DFT results

HfZr2BC in C2/c
functional: r²SCAN
density of states within about 0.4 eV of the Fermi level: 0.446 states/eV per atom
highest zone-centre vibration of the computed cell: 600.9 cm⁻¹
energy of mixing from HfZr2C2 and HfZr2B2 in the Immm structure: -4.991 meV/atom

Y$_3$ZnHgIn in I4/mmm
functional: r2SCAN+SOC
density of states within about 0.4 eV of the Fermi level: 0.680 states/eV per atom
energy of mixing from Y3Zn2In and Y3Hg2In in the P4/mmm structure: 7.792 meV/atom

Pt3AuAl8 in Pm-3m
functional: r2SCAN+rVV10
density of states within about 0.4 eV of the Fermi level: 0.352 states/eV per atom

V2SiO5 in I41/amd, -4.5% uniaxial strain along [001]
functional: GGA-PBEsol
density of states within about 0.4 eV of the Fermi level: 0.587 states/eV per atom
spin polarisation near the Fermi level: 78.70 %
largest spin moment on one atom: 1.442 μB
energy relative to the unstrained cell: 12.06 meV/atom
uniaxial stress, positive in tension: -7.686 GPa